DFT results

- near-interface Si dangling bond (Si_3 back-bonds) with added O, nitrided SiO2 on Si(001), distance from interface 1 into the Si: 1.4 Å: TASK (remark: one site in one model; one charge is only metastable; a lower structure may be missing; the passivant also bonds to other atoms; the defect moves or rebonds away from this site; the same calculation in HSE06 missed its lab check) transition level above valence band of Si (+1/0) -0.06 eV
- O vacancy near the interface of a HfO2 and SiO2 bilayer on Si(110), HfO2 outermost, at 0.3 Å from interface 2 into a-SiO2 (first a-SiO2/HfO2 interface), site bonded to 1 Hf plus 1 Si: hybrid DFT (HSE06) (remark: one site in one model; a metastable level; includes a wider rearrangement of the stack; this method missed its lab check) transition level above valence band of Si (+1/0) 0.46 eV, transition level below conduction band of Si (+1/0) 0.67 eV, transition level above valence band of amorphous SiO2 (+1/0) 4.16 eV, transition level below conduction band of amorphous SiO2 (+1/0) 3.31 eV, transition level above valence band of amorphous HfO2 (+1/0) 3.31 eV, transition level below conduction band of amorphous HfO2 (+1/0) 2.24 eV